Q: What does r²SCAN+rVV10 + transition-state theory with a kT/h prefactor give for V_O near the SiO2/4H-SiC(11-20) interface (1.2 Å into the amorphous SiO2 from interface 1, total charge 0, reaction: Si-Si + H2 → Si-H + H-Si) (remark: one path at one site in one model; not checked against measurements)?
A: The base-10 logarithm of the zero-point-corrected forward rate in s⁻¹ at 125 °C is -7.2, the base-10 logarithm of the zero-point-corrected forward rate in s⁻¹ at 400 °C is 1.3, the log10(k_rev/s⁻¹) with zero-point energy correction at 125 °C is -13.7 and the log10(k_rev/s⁻¹) with zero-point energy correction at 400 °C is -2.6.